DFT results

Sr2Rh3CuGa4 [P-4m2]
functional: r²SCAN
colour CIELAB (L*): 80
colour CIELAB (a*): 4
colour CIELAB (b*): 2
colour CIELAB (C*): 4

GaSn2 [C2/m, monoclinic]
functional: r²SCAN
absorption of a small sphere in water (400 to 700 nm): 4.9 μm²/μm³
absorption of a small sphere in water (700 to 1350 nm): 1.5 μm²/μm³

ordered PbHf0.5Ti0.5O3 [I4mm, tetragonal]
functional: r²SCAN
hole mass (in the ab plane): 0.47 m_e
hole mass (along c): 1.1 m_e

CsBe2VF8 [R-3, rhombohedral]
functional: r2SCAN+U
other spins edge below the valence band top: 2.37 eV
other spins edge above the conduction band bottom: 1.29 eV

CaSnN2 [R-3m]
functional: r²SCAN
bulk over shear modulus: 1.53
longitudinal sound speed: 7.06 km/s
transverse sound speed: 4.17 km/s
mean sound speed: 4.62 km/s
Debye temperature: 584 K
minimum lattice thermal conductivity: 1.5 W/(m K)

TmCo4B4 [P42/nmc, tetragonal]
functional: r²SCAN
shear modulus: 118 GPa
Young's modulus: 305 GPa
Poisson ratio: 0.29
density: 8.76 g/cm³
hydrostatic bulk modulus: 241 GPa
universal anisotropy index: 0.74

Cs2PbMnF6 [Fm-3m, cubic]
functional: r2SCAN+U
sizes of spin moments (with spin-orbit coupling, Mn): 4.26 μB

RbAgHgCl5 [C2/c]
functional: r2SCAN+rVV10
mean Bader charge (Rb): 0.89 e
mean Bader charge (Ag): 0.82 e
mean Bader charge (Hg): 0.90 e
mean Bader charge (Cl): -0.52 e

Y2ZrS5 [Pnma, orthorhombic]
functional: r2SCAN shifted to the HSE06 gap
refractive index at 589 nm (along a): 3.01
refractive index at 589 nm (along b): 3.11
refractive index at 589 nm (along c): 3.01

ScMgSn [Pnma, orthorhombic]
functional: r²SCAN
mean Bader basin volume (Sc): 14.3 Å³
mean Bader basin volume (Mg): 7.4 Å³
mean Bader basin volume (Sn): 46.9 Å³

Sn3Sb [P4/mmm, tetragonal]
functional: r2SCAN+rVV10
unscreened plasma energy of free electrons: 8.77 eV
least unscreened plasma energy over polarisations: 8.42 eV
lowest plasmon: 14.26 eV
plasmonic quality −ε1/ε2 at 633 nm: 2.6
sunlight absorbed by an opaque piece: 11 %
daylight through a 10 nm film: 17 %

Ra2PoBr2 [P-3m1, trigonal]
functional: r2SCAN+rVV10
electron effective mass: 0.24 electron masses